Ca₄GeN₄ in P2₁/c, #14 by r2SCAN → static dielectric constant 15.1
AgF₄Li in C2/c, #15 by HSE06 → static dielectric constant 5.4
Cl₂I₃Sc in C2/c, #15 by r²SCAN+rVV10 → static dielectric constant 8.9
F₅RbTi in Pmma, #51 by r2SCAN → static dielectric constant 18.1
KO₂Sb in C2/c, #15 by HSE06 → static dielectric constant 10.3
Be2VO3F3 in C2 by r2SCAN → static dielectric constant 5.2
BKO₂ in R3̄m, #166 by HSE06 → static dielectric constant 3.9
tetragonal CsAuBr3 perovskite in I4/mmm by r²SCAN+rVV10 → static dielectric constant 16.2
C₄CdN₄S₄Zn in I4̄, #82 by r2SCAN → static dielectric constant 4.9
half-Heusler AsIrTi in F4̄3m, #216 by r2SCAN → static dielectric constant 24.2
MoO₆RbTa in Cc, #9 by r2SCAN → static dielectric constant 58.0
La₂O₆S in C2/c, #15 by r²SCAN+rVV10 → static dielectric constant 13.8
pyrite-type CdSe₂ by r²SCAN+rVV10 → static dielectric constant 15.5
Bi₂Cl₈Hg₃Se₂ in C2/m, #12 by r2SCAN → static dielectric constant 18.3
Ag₂NbO₆Ta in R3, #146 by r2SCAN → static dielectric constant 84.0 [experiment: AgNb0.5Ta0.5O3 (alloy): static permittivity = 285 (ceramic, at 2.4 GHz)]
La2BeO4 in P21/c by r2SCAN → static dielectric constant 29.0
NaSbTe2 in P63/mmc by r2SCAN → static dielectric constant 50.2
LiPSi₂Zn in R3m, #160 by r2SCAN → static dielectric constant 14.8
LiMgO₄P in I4̄, #82 by r2SCAN → static dielectric constant 4.8 [experiment: LiMgO4P (Pnma): static permittivity = 6.4 (ceramic, sintered at 950 C for 2 h)]
CdSe₅Zn₄ in I4̄m2, #119 by r2SCAN → static dielectric constant 9.7
Cl₄Zr in Cmmm, #65 by r²SCAN+D4 → static dielectric constant 13.7
Co₃LiO₅ in Cm, #8 by r²SCAN+U → static dielectric constant 12.1
Cl₄Hf in P2/c, #13 by r²SCAN+rVV10 → static dielectric constant 5.5
Ba2ZnUO6 in Fm-3m by r2SCAN → static dielectric constant 21.5